Calculated properties

## monoclinic Mg$_{4}$Ag$_{5}$AuInHg in P2/m
DFT (r2SCAN) results
mean interatomic distance between silver and its 14 nearest neighbouring atoms: 3.075 angstrom
mean interatomic distance between gold and its 14 nearest neighbouring atoms: 3.056 angstrom

## monoclinic V$_{2}$AgGa in P2$_{1}$/m
DFT (r2SCAN) results
mean interatomic distance between silver and its 14 nearest neighbouring atoms: 2.944 angstrom